Calculated properties

rVV10 run on Hf4PtS10 (space group C2/m), sheet, 2 layers finished: me* = 0.75 m0